We ran LAK on r2SCAN geometries on an O vacancy holding two H (charge +1; as H2; the missing O was bonded to 2 In and 1 Ga; nearest metals In at 2.1 Å, Ga at 2.3 Å, In at 3.0 Å, Ga at 3.7 Å and Ga at 3.8 Å) in amorphous-phase InGaZnO4 (remark: not checked against measurements; a learned potential made the glass; it may ionize in a larger cell; this form is never the stable one in HSE06) and found that its In, Ga and H hyperfine-induced ESR width (SD of the full spectrum about its centre) is 657.6 mT, its standard deviation of the complete electron paramagnetic resonance line shape from hyperfine coupling to all indium, gallium and hydrogen nuclei but the single largest contributor is 21.3 mT and its spin participation ratio (as a fraction of a cell of about 170 atoms) is 0.029.
When an O vacancy (charge +1; the missing O was bonded to 3 Ga; nearest metals Ga at 1.6 Å, Ga at 1.9 Å, Ga at 2.4 Å, Zn at 3.5 Å and Zn at 3.7 Å) in amorphous Ga-Zn oxide (Ga:Zn = 1:2) is calculated with HSE06 on r2SCAN geometries (remark: not checked against measurements; a learned potential made the glass; this form is never the stable one in HSE06), the In, Ga and H hyperfine-induced ESR width (SD of the full spectrum about its centre) is 50.5 mT, the standard deviation of the complete electron paramagnetic resonance line shape from hyperfine coupling to all indium, gallium and hydrogen nuclei but the single largest contributor is 35.1 mT and the spin participation ratio (as a fraction of a cell of about 160 atoms) is 0.047.
We ran DFT (r2SCAN) on an O vacancy (charge +1; the missing O was bonded to 3 Ga; nearest metals Ga at 1.7 Å, Ga at 2.3 Å, Ga at 3.1 Å, Ga at 3.3 Å and Ga at 3.6 Å) in amorphous-phase Ga2O3 (remark: not checked against measurements; a learned potential made the glass; this form is never the stable one in HSE06) and found that its In, Ga and H hyperfine-induced ESR width (SD of the full spectrum about its centre) is 164.3 mT, its standard deviation of the complete electron paramagnetic resonance line shape from hyperfine coupling to all indium, gallium and hydrogen nuclei but the single largest contributor is 3.6 mT and its spin participation ratio (as a fraction of a cell of about 180 atoms) is 0.019.
We ran DFT (r2SCAN) on an O vacancy (charge +1; the missing O was bonded to 4 Zn; nearest metals Zn at 1.7 Å, Zn at 1.9 Å, Zn at 2.1 Å, Zn at 2.5 Å and Zn at 3.4 Å) in amorphous Ga-Zn-O with Ga:Zn = 1:5 (remark: not checked against measurements; a learned potential made the glass; this form is never the stable one in HSE06) and found that its In, Ga and H hyperfine-induced ESR width (SD of the full spectrum about its centre) is 0.2 mT, its standard deviation of the complete electron paramagnetic resonance line shape from hyperfine coupling to all indium, gallium and hydrogen nuclei but the single largest contributor is 0.1 mT and its spin participation ratio (as a fraction of a cell of about 150 atoms) is 0.074.
When an O vacancy holding one H (charge 0; as H on metal; the missing O was bonded to 3 In and 1 Zn; nearest metals Zn at 1.6 Å, In at 2.1 Å, In at 2.2 Å, In at 3.6 Å and In at 3.6 Å) in a-In–Ga–Zn–O with cation ratio In:Ga:Zn = 4:1:1 is calculated with HSE06 on r2SCAN geometries (remark: not checked against measurements; a learned potential made the glass; this form is never the stable one in HSE06), the In, Ga and H hyperfine-induced ESR width (SD of the full spectrum about its centre) is 502.1 mT, the standard deviation of the complete electron paramagnetic resonance line shape from hyperfine coupling to all indium, gallium and hydrogen nuclei but the single largest contributor is 54.2 mT and the spin participation ratio (as a fraction of a cell of about 170 atoms) is 0.035.
We ran HSE06 on r2SCAN geometries on an O vacancy holding one H (charge 0; as H on metal; the missing O was bonded to 2 Ga and 2 Zn; nearest metals Zn at 1.4 Å, Ga at 1.9 Å, Ga at 2.3 Å, Zn at 2.6 Å and Zn at 3.0 Å) in a-In–Ga–Zn–O with cation ratio In:Ga:Zn = 1:1:4 (remark: not checked against measurements; a learned potential made the glass; this form is never the stable one in HSE06) and found that its In, Ga and H hyperfine-induced ESR width (SD of the full spectrum about its centre) is 51.3 mT, its standard deviation of the complete electron paramagnetic resonance line shape from hyperfine coupling to all indium, gallium and hydrogen nuclei but the single largest contributor is 4.6 mT and its spin participation ratio (as a fraction of a cell of about 160 atoms) is 0.044.
When an O vacancy (charge +1; the missing O was bonded to 2 Ga and 1 Zn; nearest metals Zn at 1.8 Å, Ga at 1.8 Å, Ga at 2.9 Å, Ga at 3.2 Å and Ga at 3.2 Å) in a-In–Ga–Zn–O with cation ratio In:Ga:Zn = 1:2:1 is calculated with DFT (r2SCAN) (remark: not checked against measurements; a learned potential made the glass; this form is never the stable one in HSE06), the In, Ga and H hyperfine-induced ESR width (SD of the full spectrum about its centre) is 87.6 mT, the standard deviation of the complete electron paramagnetic resonance line shape from hyperfine coupling to all indium, gallium and hydrogen nuclei but the single largest contributor is 7.6 mT and the spin participation ratio (as a fraction of a cell of about 170 atoms) is 0.033.
When interstitial H (charge 0; with a neutral H atom or a hole on O) in amorphous In-Zn-O with In:Zn = 2:1 is calculated with HSE06 on r2SCAN geometries (remark: not checked against measurements; a learned potential made the glass; such forms are almost never the stable ones; most sites ionize in HSE06), the standard deviation σ of the entire electron paramagnetic resonance spectrum due to indium, gallium and hydrogen hyperfine splittings, mean of 4 sites is 23.5 mT, the square root of the second central moment of the full In, Ga and H EPR hyperfine pattern, minimum over 4 sites is 18.5 mT, the maximum standard deviation of the full EPR spectrum due to In, Ga and H hyperfine coupling among 4 sites is 33.5 mT and the 1σ spread of ΔB_rms for the full ESR pattern from In, Ga and H hyperfine splittings (4 sites) is 6.9 mT.
We ran DFT (r2SCAN) on an O vacancy holding one H (charge 0; as H on metal; the missing O was bonded to 2 Ga and 1 Zn; nearest metals Ga at 1.8 Å, Zn at 2.0 Å, Ga at 2.9 Å, Zn at 3.0 Å and Zn at 3.1 Å) in amorphous Ga-Zn-O with Ga:Zn = 1:1 (remark: not checked against measurements; a learned potential made the glass; this form is never the stable one in HSE06) and found that its In, Ga and H hyperfine-induced ESR width (SD of the full spectrum about its centre) is 91.7 mT, its standard deviation of the complete electron paramagnetic resonance line shape from hyperfine coupling to all indium, gallium and hydrogen nuclei but the single largest contributor is 5.7 mT and its spin participation ratio (as a fraction of a cell of about 160 atoms) is 0.041.
When an O vacancy holding one H (charge 0; as H on metal; the missing O was bonded to 3 In and 1 Ga; nearest metals Zn at 1.7 Å, Ga at 1.8 Å, In at 2.5 Å, Zn at 2.9 Å and Zn at 3.5 Å) in a-In–Ga–Zn–O with cation ratio In:Ga:Zn = 3:1:2 is calculated with HSE06 on r2SCAN geometries (remark: not checked against measurements; a learned potential made the glass; this form is never the stable one in HSE06), the In, Ga and H hyperfine-induced ESR width (SD of the full spectrum about its centre) is 66.9 mT, the standard deviation of the complete electron paramagnetic resonance line shape from hyperfine coupling to all indium, gallium and hydrogen nuclei but the single largest contributor is 17.8 mT and the spin participation ratio (as a fraction of a cell of about 170 atoms) is 0.041.
When an O vacancy (charge +1; the missing O was bonded to 3 Ga; nearest metals Ga at 1.6 Å, Ga at 1.7 Å, Ga at 2.6 Å, Ga at 3.3 Å and Ga at 3.4 Å) in amorphous Ga-Zn oxide (Ga:Zn = 5:1) is calculated with DFT (r2SCAN) (remark: not checked against measurements; a learned potential made the glass; the structure isn't a minimum in HSE06; this form is never the stable one in HSE06), the In, Ga and H hyperfine-induced ESR width (SD of the full spectrum about its centre) is 45.1 mT, the standard deviation of the complete electron paramagnetic resonance line shape from hyperfine coupling to all indium, gallium and hydrogen nuclei but the single largest contributor is 28.0 mT and the spin participation ratio (as a fraction of a cell of about 170 atoms) is 0.050.
When interstitial H (charge 0; as H on metal; nearest metals Zn at 1.8 Å, Ga at 2.6 Å, Ga at 2.7 Å, Ga at 2.9 Å and Zn at 3.1 Å) in amorphous In-Ga-Zn oxide (In:Ga:Zn = 2:3:1) is calculated with LAK on r2SCAN geometries (remark: not checked against measurements; a learned potential made the glass; this form is never the stable one in HSE06), the In, Ga and H hyperfine-induced ESR width (SD of the full spectrum about its centre) is 18.7 mT, the standard deviation of the complete electron paramagnetic resonance line shape from hyperfine coupling to all indium, gallium and hydrogen nuclei but the single largest contributor is 2.6 mT and the spin participation ratio (as a fraction of a cell of about 170 atoms) is 0.030.